DFT results

* BaNi4InO7 [F-43m], spins up-up-down-down: optPBE-vdW mean density of states in a window of roughly ±0.4 eV centred on EF 0.797 states/eV per atom, largest local spin magnetic moment μ_spin 1.334 Bohr magnetons, ΔE with respect to the FM-start solution 35.37 meV per Ni atom
* cubic CoMoTaTi [F-43m]: DFT (LDA) ΔEf -0.27 eV atom⁻¹
* rhombohedral As₃B₇Sb₄ [R3], -3.6% (0001) biaxial strain: DFT (PBEsol) cell volume per atom 15.0 Å³ per atom
* rhombohedral BaO₃Zr [R-3], keeping the SrZrO₃ lattice: hybrid DFT (HSE06) incompressibility 135 GPa
* tetragonal AlGaRe₂Si₂ [I-4m2]: LAK calculated band-gap energy 0.61 eV
* CoAg7 [Fm-3m]: DFT (PBEsol) (remark: not the ground state) mean density of states in a window of roughly ±0.2 eV centred on EF 0.579 states/eV per atom, degree of spin polarisation around EF -50.83 %, VRH shear modulus G 39.55 GPa, E_VRH 107.1 GPa, C11 151.2 GPa, C12 107.5 GPa
* trigonal O₈SnSrV₂ [P-3m1]: MVS (remark: doubtful: the cell's symmetry or starting geometry may have kept it from a lower structure) calculated band-gap energy 3.74 eV
* Co3Ni3GeSi5 [Pmm2], -1.5% biaxial strain in the (001) plane: DFT (PBEsol) calculated band-gap energy 0.00 eV